α-quartz SiO2 (P3221), Mg on Si's site next to a vacancy of O, net spin 0 μB at charge 0 and 1 μB at charge -1, in a metastable form at charge 0 by r²SCAN (remark: it has rearranged away from the named sites) -> mass-weighted displacement ΔQ between charge states 0 and -1 5.77 amu^½ Å, peak atomic displacement for the 0/-1 charge-state pair 0.86 Å